DFT (LDA) predicts that triclinic C4N5S3 in P-1 (at 2 GPa) has a theoretical energy band gap of 0.00 eV. DFT-HSE06 gives LiBa2CuP2 in P-6m2 a theoretical energy band gap of 1.11 eV.